formula & space group & functional & result \\
\hline
rhombohedral Ca$_{2}$Pd$_{3}$Al & R-3m & DFT (PBEsol) & volume 18.4 Å³/atom \\
monoclinic ZnAl$_{2}$Se$_{2}$S$_{2}$ & C2 & r2SCAN meta-GGA & bulk modulus 48 GPa \\
triclinic Tl$_{16}$Hg$_{7}$TaTe$_{16}$ & P1 & r²SCAN+rVV10 & volume 33.4 Å³/atom \\
orthorhombic Zr$_{2}$ZnN(150) surface & Cmcm & r2SCAN meta-GGA & adsorption energy of H by r2SCAN -0.824 eV \\